Calculated properties

At the DD-r2SCAN level, P at the Si position next to interstitial H (P_{Si}–Hᵢ) in alpha-quartz SiO₂ (space group No. 154) (net spin 1 μB at charge -1 and 0 μB at charge -2, in a metastable form at charge -1) (remark: one charge is never the lowest (negative U); the pair isn't bound at some charges) shows an offset ΔQ of the potential energy curve minima for charge states -1 and -2 of 3.91 amu^½ Å and a largest atom displacement on changing charge state, -1/-2 of 0.36 Å. At the HSE06-D3(BJ)//r2SCAN+rVV10 level, the ligand transfer F* + SiBr4 → Br* + SiFBr3, which hands Br to a top Li atom (originally bonded to 5 F) on LiF (100) surface (1.18 nm² cell) (remark: not checked against measurements) shows an adsorption energy of the reactant in the initial state, negative when bound of -0.79 eV, a ΔE (separated reactants → separated products) of -0.34 eV, an energy of the adsorbed product state with respect to the separated reactants of -1.11 eV and an energy change on desorption of the gaseous product of 0.77 eV. At the r2SCAN+rVV10 level, the band of the bend of OH bonded to two Hf (mixed with the antisymmetric Hf-O stretch of O bonded to two Hf; the 4th highest in wavenumber of 6 such; 5 modes per cell) at the reacting site before the step O-H* + O-HfCl3* → (O)2HfCl2* + HCl (earlier: HfCl4 binds at O-H and loses Cl as HCl) on OH-terminated amorphous HfO₂ (6.7 OH nm⁻²) (1.2 nm² cell) (remark: one small patch, and a learned potential made the glass) shows a weight of the assigned motion in the band of 74 %. At the r2SCAN ΔSCF on r2SCAN+rVV10 geometries level, an F atom (bonded to Ga of the surface; accepting an H bond from O) of reacted HF (split into F (on Ga) and H2O (with OH from the slab, with no bond to the surface)) on hydroxylated (010) surface of β-Ga₂O₃ with OH densities of 5.8 nm⁻² (terminal) and 5.8 nm⁻² (bridging) (coverage 0.73 per nm²) (remark: not checked against measurements; other products may be lower) shows a F 1s BE shift (reference: F attached to H in HF vapor) of -4.92 eV, a F 1s CLS in the initial-state approximation, relative to F bonded to H in isolated HF molecules of -1.50 eV and a final-state relaxation contribution to the F 1s chemical shift from fluorine bonded to hydrogen in the free HF molecule of -3.42 eV. According to r2SCAN, Pt_i at the core of the undissociated 60° dislocation in Si (space group No. 227) (Burgers vector 1/2⟨110⟩, line along ⟨110⟩, glide plane (111), core structure: glide set, with a 5/7 ring and its core atoms paired along the line, one defect per 15.4 Å of line) (remark: this method missed its lab check) has a segregation energy to the dislocation with EF at VBM + 0.21 eV, sign chosen so that positive means attraction of 1.46 eV and a segregation energy to the dislocation with EF at VBM + 0.34 eV, sign chosen so that positive means attraction of 1.46 eV. According to PBEsol, the band of the symmetric C-H stretch of CH3 bonded to N (one mode per cell) at the reacting site after the step SiMe3(NMe2) → SiMe3* + NMe2* on bare InAs(110) surface (1.6 nm² cell) (remark: not checked against measurements; the product may have lower forms) has an infrared intensity per cell for polarization perpendicular to the surface of 0.1 km/mol. At the rev-vdW-DF2//r2SCAN+rVV10 level, the reaction In (second layer) + Ge (top layer) → In (top layer) + Ge (second layer) (direct exchange between the top two layers; the two bonded atoms swap places directly, with no adatom or vacancy to help) on clean Ge(001)-2×1 (2.56 nm² cell) (remark: not checked against measurements; the reference surface relaxed to a lower form) shows an activation energy barrier (Ea) of 0.48 eV. At the RPBE on rescaled r2SCAN geometries level, the Ti-F complex (substitutional Ti and off-center substitutional F on two Al sites) in Al (space group No. 225) (108-site supercell, 4.19 Å apart, on lattice sites 2.82 Å apart, sharing no host neighbours, F beside 3 Al) (remark: the same calculation in r2SCAN missed its lab check on indium's pairs in Cu and Ag; may include binding to the vacancy beside F; the interaction reaches far, so further shells and periodic images may matter) shows a binding energy Eb (positive values indicate an attractive interaction) of -0.186 eV.